Computed values

- I4/mmm Ba₂ZrS₄ (001) on a P4̄2m AgIn₅Se₈ (001) substrate: r2SCAN+rVV10 work of separation 0.483 J/m², shortest distance across 2.41 Å, interface dipole -0.799 eV
- HfSe₂/GaS bilayer: HSE06 with r2SCAN's spin-orbit shift calculated lower sheet's gap 3.30 eV, calculated upper sheet's gap 1.13 eV
- R3̄m RbNdS₂ (101̄4)/F4̄3m YNiSb (110) heterojunction: r2SCAN+rVV10 with HSE06 band edges (remark: 4f levels left out) valence offset (film less substrate) -2.15 eV, conduction offset (film less substrate) 0.522 eV
- Fm3̄m CaSe (100) on a Fd3̄m Si (110) substrate, coincidence cell 2: r2SCAN+rVV10 work of separation 0.582 J/m², shortest distance across 2.45 Å, interface dipole -1.99 eV
- Fm3̄m Ag (100) on a P6₃/mmc CuScO₂ (112̄0) substrate, coincidence cell 2: r2SCAN+rVV10 (remark: this method failed a lab check: work of separation) work of separation 1.03 J/m²
- In0.25Al0.4375Ga0.3125N/In0.1875Ga0.8125N on GaN(0001): HSE06+SOC electron barrier from the first layer into the second -0.302 eV
- I4̄3d Y₂C₃ (110) on a Fm3̄m PbTe (110) substrate: r2SCAN+rVV10 (remark: this method failed a lab check: work of separation) work of separation 1.61 J/m²
- R3̄m PtCoO₂ (011̄2) on a Fd3̄m Ge (110) substrate: r2SCAN+rVV10 (remark: this method failed a lab check: work of separation) work of separation 1.72 J/m²
- I4/mmm Rb₂HgO₂ (001) on a Fd3̄m Ge (100) substrate: r2SCAN+rVV10 work of separation 0.940 J/m², shortest distance across 1.71 Å, interface dipole -1.76 eV
- Pm3̄m ScPt₃ (111) on a P6̄m2 WC (112̄0) substrate: r2SCAN+rVV10 work of separation 4.83 J/m², shortest distance across 2.20 Å, contact potential 0.0347 eV
- Pnma PtSi (101) on a Pnma PtGe (101) substrate, coincidence cell 3: r2SCAN+rVV10 work of separation 3.28 J/m², shortest distance across 2.37 Å, contact potential 0.106 eV
- P4₂/n Ag₄SiO₄ (110) covered by Pbcn W₂C (010): r2SCAN+rVV10 with HSE06 band edges (remark: this method failed a lab check: a barrier's change between two metals on one substrate) electron barrier 0.511 eV, hole barrier 1.29 eV